DFT results

Crystal & Space group & Method & Calculated excess of the optical onset over the energy gap [eV] & E$_{onset}$ (direct absorption, α = 10/μm) [eV] & Absorption coefficient at 589 nm from direct transitions [per μm] & Theoretical maximum power conversion efficiency of a 0.5 μm thick solar cell from direct absorption [%] \\
\hline
Sn$_{4}$Te$_{3}$S & Pmn2$_{1}$ & r2SCAN+rVV10 shifted to the HSE06 gap & 0.05 & 0.85 & 100 & 4.4 \\
Mg$_{2}$Te$_{3}$ & C2/c & r2SCAN+rVV10 shifted to the HSE06 gap & 0.28 & 2.28 & 0.00 & 16.6 \\
Ba$_{2}$AgCo$_{3}$F$_{12}$ & C2/m & r2SCAN+U shifted to the HSE06 gap & 0.44 & 5.99 & 0.00 & 6.9 \\
MnPtHfO$_{6}$ & P4$_{2}$nm & r2SCAN+U shifted to the HSE06 gap & 0.39 & 3.09 & 0.00 & 10.3 \\